- Fe5B3 (I4/mcm), (101) surface: r²SCAN surface energy γ 2.8 J m⁻²
- TaMn2Fe6(103) slab (I4_1/amd): r²SCAN surface energy γ 2.5 J m⁻²
- VFe(110) slab (I4/mcm): GGA-PBEsol surface energy γ 2.7 J m⁻²
- Li6SbH2I (Fm-3m), (221) surface: r2SCAN+rVV10 surface energy γ 0.5 J m⁻²
- V2Fe4BeSi(111) slab (P4/mmm), treated as non-magnetic: r²SCAN surface energy γ 3.6 J m⁻²
- Rb3AsTeSeS2 (P21/c), (001) surface: r²SCAN surface energy γ 0.2 J m⁻²
- Hg3CdO4(01-12) slab (R-3m): r2SCAN+rVV10 surface energy γ 0.6 J m⁻²
- ZrTi3Cr2Mn6(10-12) slab (P3m1): r²SCAN surface energy γ 2.2 J m⁻²
- Ti2TcO6 (Pnnm), (010) surface: r²SCAN surface energy γ 1.0 J m⁻²
- VMn7C(111) slab (P4/mmm): r²SCAN surface energy γ 1.7 J m⁻²
- Cs8CrO5(N3)3F(001) slab (P1), treated as non-magnetic: r2SCAN+rVV10 surface energy γ 0.2 J m⁻²
- ZrTi3CrMn3Fe4 (R3m), (11-20) surface: r²SCAN surface energy γ 2.3 J m⁻²